Simulation summary

crystal, symmetry, case, theory, remark, result
intermediate in the gas-phase ligand-exchange reaction MoHCl3 + AlH3 → MoH2Cl2 + AlH2Cl, -, "triplet, with both the old and the new bonds", PBE0-D3(BJ)//ωB97X-D3(BJ), not checked against measurements, ΔH(298 K) relative to separated reactants -122.0 kJ/mol
bare TiN(100) surface, -, "one impact of a neutral 35 eV Ar atom, incident along the normal, aimed at a point 0.1 Å from the middle of the widest gap between the top atoms, on a line that passes 1.40 Å from N at the top and 1.58 Å from N at the top, slab at 0 K, depths below the host's highest atom, negative above it", r2SCAN molecular dynamics, "one trajectory, not a mean", change in potential energy ΔU at t = 1 fs -0.03 eV; change in potential energy ΔU at t = 6 fs -0.03 eV; change in potential energy ΔU at t = 11 fs 0.25 eV; change in potential energy ΔU at t = 16.1 fs 2.02 eV; change in potential energy ΔU at t = 21.4 fs 8.48 eV; change in potential energy ΔU at t = 26.5 fs 16.80 eV
gas-phase ligand exchange Sc(acac)3 + BH3 → ScH(acac)2 + BH2OC(CH3)(CHC(CH3)(O)), -, acac: acetylacetonate, ωB97X-D3(BJ), -, "singlet TS entropy with respect to the isolated reactants (step 2 of 2, 298 K, 1 bar) -160.9 J/(mol K); ZPE correction to the TS enthalpy relative to the isolated reactants (singlet surface, step 2 of 2) 10.6 kJ/mol"
(2×1)-reconstructed Ge(100) surface with each dimer atom capped by a single Br, -, "etch step (*Ge)GeBr3 + HBr(g) → *GeH + GeBr4(g) (HBr breaking the last Ge-Ge back bond; once the site has reacted with 2 Br2), 1.28 nm² cell", rev-vdW-DF2//r2SCAN+rVV10, r2SCAN+rVV10 missed its lab check on barriers; a barrierless path may exist; a higher saddle may lie on the way; includes the strain of a crowded layer; may include the relief of strain in an etched pit; other bonds change too; the saddle covers only a later part of the step; the saddle covers only part of the step, reverse activation barrier with respect to the adsorbed final state 1.87 eV
gas-phase protolytic ligand exchange between TaI5 and (CH3)2NNH2 forming Ta(CH3N(CH3)NH)I4 and HI, -, -, transition-state theory with Eckart tunneling on ωB97M-V//ωB97X-D3(BJ), "this method missed its lab check on rates; overstated, as the saddle lies below the reactants", log10 of the fraction of collisions leading to reaction at 100 °C (high-pressure limit) -5.5; log10 of the fraction of collisions leading to reaction at 200 °C (high-pressure limit) -5.7; log10 of the fraction of collisions leading to reaction at 300 °C (high-pressure limit) -5.8; log10 of the fraction of collisions leading to reaction at 400 °C (high-pressure limit) -5.9
In2O3 (amorphous), -, "In atom (bonded to 6 O at 2.13 to 2.29 Å), defect-free, quenched sample 7", r2SCAN with semicore states, "such values missed their lab check, which had only other elements; a learned potential made the glass", ¹¹⁵In NQCC (C_Q) 186 MHz
hexagonal Re, P6_3/mmc, substitutional Ga, PBEsol on r2SCAN geometries, not checked against measurements, heat of solution of Ga from bulk gallium 0.37 eV
the reaction TaBr5* → TaBr4* + Br* on Al-terminated Al3Ta(110) precovered with 7.2 Br per nm², -, 1.4 nm² cell, rev-vdW-DF2, "this method missed its lab check on clean surfaces' barriers; the surface itself rearranges; the layer has a lower arrangement that the search missed; the layer rearranges into a higher form than its reference, and a lower one may exist; may include a further rebuilding of the surface; only an estimate, as no saddle converged", "intrinsic activation energy of the surface step, from the adsorbed reactant 0.94 eV"
(100) surface of Si0.5Ge0.5 in the 2×1 reconstruction with one H at each end of every dimer, -, "etch step (*Ge)(*Si)Ge(OH)2 + H2O(g) → (*Si)Ge(OH)3 + *GeH (H2O breaking the Ge-Ge back bond; once the site has reacted with 1 H2O), at the Ge that starts bonded to O at 1.79, O at 1.80, Si at 2.40 and Ge at 2.44 Å, whose 2.44 Å bond breaks, 1.22 nm² cell", HSE06-D3(BJ)//r2SCAN+rVV10, "its k-points omit Γ, so the gap may be too wide; one random arrangement of the alloy", "theoretical initial thin-slab band gap including surface states 2.09 eV; vacuum-referenced highest occupied eigenvalue of the slab prior to the step -5.30 eV; vacuum-referenced lowest unoccupied eigenvalue of the slab prior to the step -3.21 eV; theoretical thin-slab bandgap (transition state, surface states included) 1.94 eV; theoretical band gap of the thin slab with adsorbed products, including surface states 2.21 eV"
a-InZnO (In:Zn = 5:1), -, "mean spectrum of 8 random O atoms, defect-free, quenched sample 1, 1 eV broadening, energy scale calibrated to ZnO's measured peak", r2SCAN with a full core hole, such values missed their lab check; a learned potential made the glass, "oxygen K-edge photoabsorption onset (defined by σ reaching 0.25 Mb) 531.42 eV; O K-edge XAS intensity-weighted average energy (IWAE, 528–548 eV) 538.23 eV; oxygen K-edge absorption peak energy (1st of 2 peaks) 533.1 eV; energy of the 2nd of 2 peaks in the O K-edge XANES 537.3 eV"
alpha-Al2O3, R-3c, "C incorporated on the O sublattice complexed with Zn incorporated on the Al sublattice, charge +1, atom: C with 2 O at 1.56 to 1.57 Å, 1 Zn at 2.01 Å and 2 Al at 2.02 to 2.16 Å, part of the defect", PBEsol ΔSCF on r2SCAN geometries, "such values missed their lab check; less sure, as charge may have moved towards the hole", ΔE_B(C 1s) relative to C_Al (q = +1) -5.03 eV
"grain-boundary Ni in fcc Cu (Σ17 symmetric tilt, (410) plane, [001] axis)", -, "substituting for Cu 2.7 Å from the boundary plane, one solute atom per 0.79 nm²", r2SCAN, this method missed its lab check, segregation energy relative to a substitutional site in bulk Cu (negative = favorable segregation) 0.05 eV
"bare NiSi(010), in the setting Pnma, whose b is the shortest axis", -, "C atom (bonded to H, 2 C and Ru, and to Ni of the surface) of intact adsorbed Ru(EtCp)2, coverage 0.44 per nm²", r2SCAN ΔSCF on r2SCAN+rVV10 geometries, "its lab check passed, but had no case like this; the thin slab distorts; the surface is metastable, as it has a lower form; partly dissociated, with a bond stretched by over 18%", "E_B(C 1s) (E_F = 0, calibrated to one experimental line) 284.60 eV"
prereaction complex for gas-phase formation of Sn(OH)2Cl2 and HCl from Sn(OH)Cl3 and H2O by protonolysis, -, singlet, ωB97X-D3(BJ), -, d(H–Cl) for the bond formed by the reaction 2.76 Å; MBO(H–Cl) for the bond formed during the reaction 0.00
the aqueous cleavage of the Si-C bond of Si(OH)3-CH3 (a cluster model of a low-k organosilicate) by HF, -, "no further explicit waters, etchant at 1 mol/L, associative path", ωB97M-V/C-PCM//B3LYP-D4, this method missed its lab check; the change with temperature is unreliable, log10 of the Eyring rate constant per bond (s⁻¹) at 80 °C and 1 M etchant -12.3
baddeleyite-type HfO2, -, "Lu incorporated on the Hf sublattice, charge 0, spin 1/2, about C1 symmetry, nucleus: Hf with 7 O at 2.04 to 2.20 Å, 2.11 Å from the atom with the most spin", DD-PBE0 on HSE06 geometries, "a lower, rearranged state exists; the isotropic part lacks core polarization", A_iso(¹⁷⁷Hf) -19.4 MHz; ¹⁷⁷Hf anisotropic hyperfine parameter b (A∥ = a + 2b) -0.73 MHz
amorphous phase of Al3O3N, -, "reaction Al-O + H2 → Al-H + H-O of one molecule with one Al-O bond, at one 1.79 Å bond picked as typical, with the attacked Al bonded to 2 O and 2 N, and the leaving O to 3 Al at angles of 119° and 139° to the bond", PBE0-D3(BJ) on r2SCAN+rVV10 geometries, not checked against measurements; a learned potential made the glass; the search is unsure in glasses with a metal, ΔE(free molecule + empty glass → pre-reaction complex) 0.95 eV
amorphous In-Ga-Zn-O (In:Ga:Zn = 5:1:6), -, "O atom (bonded to 2 In and 2 Zn; 3.53 Å from the defect) at an O vacancy holding two H (charge +2; as one H on metal and a hydroxyl; the missing O was bonded to 4 Zn; nearest metals Zn at 1.9 Å, Zn at 1.9 Å, Zn at 2.0 Å, Zn at 2.0 Å and Ga at 3.6 Å)", r2SCAN, such values missed their lab check; a learned potential made the glass, ¹⁷O quadrupolar coupling constant C_Q -1.84 MHz; asymmetry η_Q of the quadrupole coupling tensor 0.34
coherent Ir(111)/Ru(0001) interface doped with Si, -, "one solute atom per 0.77 nm², matched at 1:1 surface cells, rotated by 0°, Ru strained by 0.5% and 0.5%", PBEsol, "the same calculation in r2SCAN missed its lab check; an idealized interface, with no sites tried inside the Ru; the conductor would break within itself first", "change in Griffith work of interfacial separation per solute atom (Rice-Wang, negative if embrittling), solute on the ruthenium fracture surface -0.59 eV"
beta-Si3N4, P63/m, "P on Si's site next to interstitial O, net spin 0 μB at charge +1 and 1 μB at charge 0, in a metastable form at charge 0", HSE06, the pair isn't bound at some charges, "mass-weighted lattice relaxation ΔQ between the +1 and 0 charge states 2.03 amu^½ Å; max. atomic displacement, +1/0 0.23 Å"
one chlorine atom introduced into the amorphous TiN structure, -, "in one cell, at the most stable site, with nearby atoms Ti 2.34, Ti 2.59, Ti 2.66, Ti 2.74, Ti 2.75 Å away", r2SCAN, "a most stable site has a host atom moved to another place, and a lower one may have been missed; a learned potential made the glass", Bader effective charge of Cl -0.79 e; approximate volume change per added Cl atom 15.9 Å³; maximum atomic displacement in the host (occurring for N) 2.42 Å
a single Ti adatom at a B step (with a triangular microfacet) of Os(0001), -, -, transition-state theory on PBEsol with r2SCAN+rVV10's prefactor, "the same calculation in r2SCAN+rVV10 missed its lab check on barriers; the prefactor is assumed, and may be tenfold off", "k_ex,down per path (T = 25 °C) 1.6e-11 s⁻¹; k_ex,down per path (T = 100 °C) 7.9e-07 s⁻¹; k_ex,down per path (T = 250 °C) 0.18 s⁻¹; k_ex,down per path (T = 400 °C) 160 s⁻¹"
GaAs, -, "Cl incorporated on the As sublattice, net spin 1 μB at charge +1 and 0 μB at charge 0", HISS, one charge is never the lowest (negative U), "mass-weighted lattice relaxation ΔQ between the +1 and 0 charge states 13.38 amu^½ Å; max. atomic displacement, +1/0 0.92 Å"
hexagonal Ta5N6, P6_3/mcm, Sb incorporated on the N sublattice, RPBE on r2SCAN geometries, not checked against measurements, "defect formation energy of dissolved Sb, chemical potentials set by bulk Sb and N2 6.59 eV"
amorphous Al2O3 film on amorphous In3GaZn2O8, -, O atom (bonded to 3 Al at 1.79 to 1.86 Å; 2.5 Å from the defect's centre; 4.6 Å into the amorphous Al2O3 from the interface) at an O vacancy (charge 0; 3.3 Å into the amorphous Al2O3 from the interface) in a stack, r2SCAN ΔSCF on HSE06 geometries, atoms' shifts narrowly missed their lab check; one small model of the interface, core-level shift (CLS) of O 1s from its mean binding energy inside the pristine (defect-free) amorphous Al2O3 -0.48 eV
"amorphous Si2N2O with 1.7 NH2, 3.4 OH and 3.4 NH per nm²", -, "etch step (*NH)2(*O)SiF + HF(g) → (*NH)(*O)SiF2 + *NH2 (HF breaking the Si-N back bond, with a neighbouring group of the surface as the proton's relay), at a site where one Si atom starts bonded to F at 1.59, O at 1.64, N at 1.69, N at 1.71 Å, 1.18 nm² cell", transition-state theory on rev-vdW-DF2//r2SCAN+rVV10, "r2SCAN+rVV10 missed its lab check on barriers; its edge-sharing tetrahedra may be unusually reactive; one patch of a glass that a learned potential made; one site of one small amorphous model; the surface is metastable, as it has a lower form", "log10 of the reaction rate per free site (s⁻¹) from the gas at 1 Torr and 250 °C -2.4; log10 of the reaction rate per free site (s⁻¹) from the gas at 1 Torr and 600 °C -0.7; base-10 logarithm of the forward rate constant in s⁻¹ at 25 °C, with the adsorbed state as the initial state -10.3; base-10 logarithm of the forward rate constant in s⁻¹ at 250 °C, with the adsorbed state as the initial state -0.6; base-10 logarithm of the forward rate constant in s⁻¹ at 600 °C, with the adsorbed state as the initial state 4.6"
Zr in place of one Si atom 3.1 Å below the Si-terminated PtSi(011) surface, -, axes b < a < c, BEEF-vdW on rescaled rev-vdW-DF2 geometries, the same calculation in rev-vdW-DF2 missed its lab check on pure metals, E_f(Zr_Si) with respect to solid Zr and Si -0.16 eV; energy of segregation from the corresponding site 5.1 Å deep to this site (negative if favorable) -0.50 eV
a-InZnO (In:Zn = 2:1), -, "In atom (bonded to 5 O; to 4 O without the defect; 3.88 Å from the defect) at an O vacancy (charge +2; the missing O was bonded to 2 In and 1 Zn; nearest metals Zn at 1.5 Å, In at 2.1 Å, Zn at 2.7 Å, In at 2.9 Å and Zn at 3.1 Å)", LAK on r2SCAN geometries, "such values missed their lab check, which had only other elements; a learned potential made the glass", ¹¹⁵In NQCC (C_Q) -357 MHz
amorphous In-Ga-Zn-O (In:Ga:Zn = 2:3:1), -, "O atom (neighbours In at 2.08 Å (which has 5 O), Ga at 2.11 Å (5 O), In at 2.14 Å (5 O), Zn at 2.14 Å (4 O); 2.79 Å from the defect) at an O vacancy (charge +2; the missing O was bonded to 1 In, 1 Ga and 1 Zn; nearest metals Zn at 2.3 Å, In at 2.4 Å, Ga at 2.6 Å, In at 3.0 Å and In at 3.2 Å), 1 eV broadening, energy scale calibrated to ZnO's measured peak", LAK with a full core hole on r2SCAN geometries, such values missed their lab check; a learned potential made the glass; includes a lasting rearrangement of the glass, "oxygen K-edge photoabsorption onset (defined by σ reaching 0.25 Mb) 531.13 eV; O K-edge XAS intensity-weighted average energy (IWAE, 528–548 eV) 538.28 eV; oxygen K-edge absorption peak energy (1st of 3 peaks) 532.8 eV; energy of the 2nd of 3 peaks in the O K-edge XANES 534.2 eV; O K-edge XAS peak energy E_peak (3rd of 3) 539.4 eV"
ordered Hf0.5Zr0.5O2, P-1, "Pt interstitial defect, an ordered alloy", DD-RSH-CAM, a further charge may be stable; a lower state may be missing; this method missed its lab check, "maximum stable charge state, q_max 4 e; minimum stable charge q_min -2 e"
cubic RuAl, Pm-3m, "I interstitial defect, most stable site, I takes a site of Al and pushes that atom out, I next to 8 Ru and 5 Al, host Al displaced off the lattice sites", r2SCAN, "rough, from a coarse k-mesh", defect relaxation volume 30.0 Å³
AlSb, -, "Zn interstitial defect, neutral, 1e20 defects/cm³, 300 K, relaxation-time approximation", PBEsol (partly with r2SCAN force constants) + T-matrix and Boltzmann transport, the same calculation in r2SCAN missed its lab check, phonon frequency at 50% cumulative lattice thermal conductivity 1.1 THz; MFP below which phonons contribute 50% of the lattice thermal conductivity 320 nm